Simulation summary

| compound | space group | method | result |
|---|---|---|---|
| intermetallic Sr2CaGa | P4/mmm | r²SCAN | mean atoms-in-molecules (AIM) charge on Sr 1.13 e; mean atoms-in-molecules (AIM) charge on Ca -0.35 e; mean atoms-in-molecules (AIM) charge on Ga -1.91 e |
| Ca5Ge2Bi | I4/mcm | r²SCAN | mean atoms-in-molecules (AIM) charge on Ca 1.31 e; mean atoms-in-molecules (AIM) charge on Ge -1.99 e; mean atoms-in-molecules (AIM) charge on Bi -2.24 e |
| intermetallic Ba2Pd3Sn5 | Ibam | r²SCAN | mean atoms-in-molecules (AIM) charge on Ba 1.25 e; mean atoms-in-molecules (AIM) charge on Pd -0.83 e; mean atoms-in-molecules (AIM) charge on Sn 0.00 e |
| CuMg14FeO16 | Pmmm | r2SCAN+U | mean atoms-in-molecules (AIM) charge on Cu 0.98 e; mean atoms-in-molecules (AIM) charge on Mg 1.74 e; mean atoms-in-molecules (AIM) charge on Fe 1.56 e; mean atoms-in-molecules (AIM) charge on O -1.69 e |
| Ba2Au3Sn4Sb (barium gold tin antimonide) | P-4m2 | r²SCAN | mean atoms-in-molecules (AIM) charge on Ba 1.31 e; mean atoms-in-molecules (AIM) charge on Au -1.03 e; mean atoms-in-molecules (AIM) charge on Sn 0.23 e; mean atoms-in-molecules (AIM) charge on Sb -0.46 e |
| intermetallic Gd3In | Pm-3m | r²SCAN | mean atoms-in-molecules (AIM) charge on Gd 0.67 e; mean atoms-in-molecules (AIM) charge on In -2.00 e |
| NaBaNbS4 (sodium barium niobium sulfide) | P21/c | r2SCAN+rVV10 | mean atoms-in-molecules (AIM) charge on Na 0.88 e; mean atoms-in-molecules (AIM) charge on Ba 1.51 e; mean atoms-in-molecules (AIM) charge on Nb 1.93 e; mean atoms-in-molecules (AIM) charge on S -1.08 e |
| intermetallic Ba2AgIn2 | C2/m | r²SCAN | mean atoms-in-molecules (AIM) charge on Ba 1.12 e; mean atoms-in-molecules (AIM) charge on Ag -0.83 e; mean atoms-in-molecules (AIM) charge on In -0.70 e |
| NaAgSnBr6 (sodium silver tin bromide) | P312 | r2SCAN+rVV10 | mean atoms-in-molecules (AIM) charge on Na 0.88 e; mean atoms-in-molecules (AIM) charge on Ag 0.54 e; mean atoms-in-molecules (AIM) charge on Sn 1.81 e; mean atoms-in-molecules (AIM) charge on Br -0.54 e |
| Na2LiRhH6 (sodium lithium rhodium hydride) | P-3m1 | r²SCAN | mean atoms-in-molecules (AIM) charge on Na 0.86 e; mean atoms-in-molecules (AIM) charge on Li 0.88 e; mean atoms-in-molecules (AIM) charge on Rh -0.01 e; mean atoms-in-molecules (AIM) charge on H -0.43 e |
| CrTi2Te6 (chromium titanium telluride) | P-3m1 | r2SCAN+rVV10 | mean atoms-in-molecules (AIM) charge on Cr 0.94 e; mean atoms-in-molecules (AIM) charge on Ti 1.48 e; mean atoms-in-molecules (AIM) charge on Te -0.65 e |
| intermetallic Y3HfRh4 | P4/mmm | r²SCAN | mean atoms-in-molecules (AIM) charge on Y 1.61 e; mean atoms-in-molecules (AIM) charge on Hf 1.68 e; mean atoms-in-molecules (AIM) charge on Rh -1.62 e |